Calculated properties

| Crystal | System | Method | Bader charge on the adsorbate (net) [e] | ΔΦ_ads [eV] | Highest adsorbate normal-mode frequency (harmonic approximation) [cm-1] |
|---|---|---|---|---|---|
| NH2* on dmpd-precovered Ru(10-15) (1.2 dmpd/nm²) | 1.69 nm² cell, dmpd: 2,4-dimethylpentadienyl | rev-vdW-DF2 | -0.36 | -0.13 | 3441 |